DFT results

crystal & functional & remark & result \\
\hline
Pd (001)/Pb-terminated PbTiO3 (100) (tetragonal perovskite structure) & r²SCAN+rVV10 & this method failed a lab check: a work of adhesion's change between two substrates & work of separation 1.24 J/m²; work of adhesion (at most twice the metal's surface energy) 1.24 J/m²; contact angle 114 degrees \\
Pnma NdGaO3 (100) with a Fd-3m La2Hf2O7 (110) overlayer & r²SCAN+rVV10 & - & work of separation 1.04 J/m²; shortest distance across 2.08 Å; interface dipole -0.610 eV \\
P4/nmm LaSF (001) with a Pm-3m SrTiO3 (100) overlayer & r²SCAN+rVV10 & - & work of separation 1.06 J/m²; shortest distance across 2.53 Å; interface dipole -0.0939 eV \\
Cmcm ZrSi2 (010) with a Fm-3m Au (100) overlayer & r²SCAN+rVV10 & - & work of separation 2.94 J/m²; shortest distance across 2.42 Å; contact potential 0.911 eV \\
P63/mmc Ti(10-10) on R-3m CuAlO2(01-12) & r²SCAN+rVV10 & this method failed a lab check: work of separation & work of separation 2.44 J/m² \\
I-42d CuAlS2 (101) with a Pm-3m NbIr3 (110) overlayer & r²SCAN+rVV10 & this method failed a lab check: work of separation & work of separation 2.27 J/m² \\
P4mm BaTiO3 (110) with a Fd-3m ZnAl2O4 (110) overlayer, lattice match 2 & r²SCAN+rVV10 & - & work of separation 2.83 J/m²; shortest distance across 1.82 Å; interface dipole 1.44 eV \\
Pnma SrNbO3(010) on Fm-3m MgO(100) & r²SCAN+rVV10 & this method failed a lab check: work of separation & work of separation 2.21 J/m² \\
F-43m BN (100) with a Pm-3m Ti3AlN (100) overlayer, lattice match 2 & r²SCAN+rVV10 & this method failed a lab check: work of separation & work of separation 4.00 J/m² \\
Fd-3m C (110) with a P42/mnm MgF2 (100) overlayer & r²SCAN+rVV10 & - & work of separation 0.234 J/m²; shortest distance across 2.80 Å \\
F-43m SiGe(110) on P213 RuSi(110) & r²SCAN+rVV10 & - & work of separation 2.73 J/m²; shortest distance across 2.37 Å; interface dipole -0.466 eV \\
P4/n SrBr2 (001) with a Fm-3m NaCl (100) overlayer & r²SCAN+rVV10 & - & work of separation 0.203 J/m²; shortest distance across 2.89 Å; interface dipole -1.01 eV \\
Fm-3m Cu (111) with an Im-3m W (110) overlayer, lattice match 3 & r²SCAN+rVV10 & - & work of separation 4.20 J/m²; shortest distance across 2.49 Å; contact potential 0.246 eV \\
F-43m BAs (110) with a P63/mmc Sr (0001) overlayer & r²SCAN+rVV10 & this method failed a lab check: work of separation & work of separation 1.64 J/m² \\
Fm-3m PbSe (111) with a P-3m1 Er2O2Se (0001) overlayer & r²SCAN+rVV10 & - & work of separation 0.292 J/m²; shortest distance across 2.85 Å; interface dipole -0.00913 eV \\
Pmn21 Te2SO7 (110) with a P42/mnm NiF2 (101) overlayer, lattice match 2 & r²SCAN+rVV10 & - & work of separation 0.708 J/m²; shortest distance across 1.95 Å; interface dipole 0.455 eV \\